With r²SCAN, we obtain for monoclinic Cd6Zn3HgSe2Te8 [C2] a volume of 31.9 Å³ per atom.